DFT results

formula; symmetry; system; method; remark; segregation energy to the dislocation with E_F at VBM + 0.16 eV, sign chosen so that positive means attraction [eV]; segregation energy to the dislocation with E_F at VBM + 1.11 eV, sign chosen so that positive means attraction [eV]
Si; Fd-3m; Al interstitial at the 30° Shockley partial dislocation, Burgers vector 1/6⟨112⟩, line along ⟨110⟩, glide plane (111), core structure: glide set, with its core atoms paired along the line, one defect per 15.4 Å of line; HSE06 on r2SCAN geometries; the same calculation in r2SCAN missed its lab check; 1.26; 1.51